First-principles data

Compound; Case; Functional; Remark; log10 γ (reaction probability per gas-phase collision with the surface, no blocking by the layer, 300 °C)
reaction Ru(CH2CHCHCH2)(PhEt)* → Ru(PhEt)* + CH2CHCHCH2* on Ru(10-15) precovered with 1.2 PhEt per nm²; 1.69 nm² cell, PhEt: ethylbenzene; harmonic transition-state theory on r2SCAN+rVV10//rev-vdW-DF2; "the same calculation in rev-vdW-DF2 missed its lab check on clean surfaces' barriers; the barrier may be too high, as the path starts above the reactants' lowest state; the saddle has no imaginary mode on a rigid slab; may be too fast, as any rise to the separated fragments isn't counted"; 0.0